First-principles data

With r2SCAN meta-GGA, we obtain for AgP2 (space group P21/c) a density ρ of 4.96 g/cm3, an E_compound − E_competing phases of 0 meV/atom and an E_coh of 3.26 eV/atom. In experiments on it, the density is 5.01 g/cm³.